Calculated properties

tetragonal Al5CoNi4 (space group P4/mmm) | r2SCAN | bulk modulus: 181 GPa